Within r²SCAN+rVV10, a (011) slab of C₁₃H₁₄Cl₂N₂Pb (P2₁/m, No. 11) (Cl termination above PbH, H, C, CH, H, NCl, C₂N and CH, from the bulk band edges) is found to have an electron affinity χ of 3.14 eV.
A magnesium-on-lanthanum substitution in SrLaAsSe (R3m, No. 160) was studied in r²SCAN+rVV10 with HSE06 band edges, where its (0/1−) CTL above the VBM equals 0.03 eV and its (0/1−) CTL below the CBM equals 1.33 eV.
A (0001) slab of gray As (As termination above As) was studied in r²SCAN+rVV10, where its out-of-plane displacement of outer arsenic atoms (positive away from the slab centre) equals 0.02 Å.
A hydrogen interstitial defect in KDyS₂ (R3̄m, No. 166) (in the growth environment that most promotes this defect) was studied in r²SCAN+rVV10 with HSE06 band edges, where its energy of formation for net charge +1 with the electron chemical potential at the VBM equals 0.13 eV and its energy of formation for net charge -1 with the electron chemical potential at the VBM equals 4.27 eV.